First-principles data

Crystal & System & Method & Remark & Result \\
\hline
amorphous InGaZnO4 of low density (4.75 g/cm³) & O vacancy (charge +1; the missing O was bonded to 2 In and 1 Ga; nearest metals Ga at 1.7 Å, In at 2.3 Å, In at 2.3 Å, Ga at 3.3 Å and Zn at 3.3 Å) & LAK on r2SCAN geometries & not checked against measurements; a learned potential made the glass; this form is never the stable one in HSE06 & standard deviation of the whole ESR pattern from In, Ga and H hyperfine splittings 92.6 mT; standard deviation of the whole ESR pattern from In, Ga and H hyperfine splittings (without the nucleus that adds most) 43.1 mT; participation ratio of the spin (as a share of a cell of about 170 atoms) 0.046 \\
amorphous Si:H at 10 at.% H concentration (cell composition H12Si108) & reaction Si-H + H2 → Si-H + H2 of one molecule with one Si-H bond, mean over 3 typical bonds & r2SCAN+rVV10 & this method missed its lab check on reaction energies; a learned potential made the glass; some cells of the glass have a lower form; an exchange, so it measures only a rearrangement of the glass & reaction energy (from the free gas and the empty glass, with the by-product removed to the gas, negative if favourable) 0.00 eV \\